First-principles data

Compound; Space group; Functional; Volume [Å³ per atom]
Al4Si; R-3m; DFT-r2SCAN; 15.4
RbNaNb2Se4; P21/m; r²SCAN+rVV10; 22.3
cubic BaCaIr4; F-43m; DFT-r2SCAN; 19.1
Cs4TlPb2BiO6; P21; DFT-HSE06; 28.2